Task: estimate the DD-r2SCAN result for Si on C's site next to a vacancy of C in 4H-SiC [P63mc] (on the quasi-cubic site of C and the quasi-cubic site of C, net spin 1 μB at charge -1 and 0 μB at charge -2) (remark: the same atoms are lower as another defect; it has rearranged away from the named sites).
Answer: transition level ε(-/2-) measured from the VBM 2.94 eV and transition level ε(-/2-) measured down from the CBM 0.56 eV